Crystal  Space group  Case  Functional  Remark  Substitution energy [eV]
HfS4Sn  P3m1, No. 156  lanthanum-on-hafnium substitution (LaHf) (site 1 of 2), 1 out of 6  vdW-DF-cx  doubtful: it includes the strain energy of another functional's geometry  0.6
HfMoN4Zr2  P3m1, No. 156  phosphorus-on-nitrogen substitution (PN) (next to 3 Hf and 3 Mo), 1 out of 16  GGA-PBEsol  doubtful: two programs disagree under PBEsol  1.6
CMnN2  R-3m, No. 166  phosphorus-on-nitrogen substitution (PN), 1 out of 16  r²SCAN  -  2.4
CuS4Sn2  I41/amd, No. 141  zinc-on-copper substitution (ZnCu), 1 out of 4  r²SCAN  doubtful: it includes the strain energy of another functional's geometry  -0.2
ferroelectric LiNbO3  R3c  Se substituting for O, 1 in 24  MACE-MPA-0+D3(BJ) (machine-learned potential)  -  4.6
Al5W  P6322, No. 182  germanium-on-aluminum substitution (GeAl) (site 1 of 3), 1 out of 40  r²SCAN  -  1.1
cubic BaO3Sn  Pm-3m, No. 221  cerium-on-barium substitution (CeBa), 1 out of 8  r²SCAN  doubtful  -0.2
CdI2-type S2Si  -  molybdenum-on-silicon substitution (MoSi), 1 out of 9  HSE  doubtful: it includes the strain energy of another functional's geometry  0.7
La4RuSn  C2/c, No. 15  calcium-on-lanthanum substitution (CaLa) (next to 8 La, 2 Ru and 2 Sn), 1 out of 16  HSE  doubtful: it includes the strain energy of another functional's geometry  0.2
NaNb3O8  Pmmn, No. 59  nitrogen-on-oxygen substitution (NO) (site 4 of 5), 1 out of 32  GGA-PBEsol  -  4.9
GePd2  P31m, No. 157  platinum-on-germanium substitution (PtGe) (site 2 of 2), 1 out of 9  GGA-PBEsol  doubtful: it relaxed to a cell whose proportions differ from the given one's by over 8%  2.2
SSe3Zn4  P-43m, No. 215  chlorine-on-sulfur substitution (ClS), 1 out of 4  HSE  doubtful: it includes the strain energy of another functional's geometry  1.9
Al4C6Nb3  R-3m, No. 166  manganese-on-niobium substitution (MnNb) (site 2 of 2), 1 out of 12  PET-OMat-S (machine-learned potential)  -  2.2
Ca3LiO6Sb  R-3c, No. 167  tin-on-antimony substitution (SnSb), 1 out of 4  GGA-PBEsol  -  2.0
Pt2Pd3  I4/mmm  Li substituting for Pd (next to 8 Pd and 4 Pt), 1 in 15  SOGGA  doubtful: it includes the strain energy of another functional's geometry  -1.0
B$_3$Si  C2/m, no. 12  Zn dopant on a B site (site 4 of 4), 1 in 48  r²SCAN  -  3.6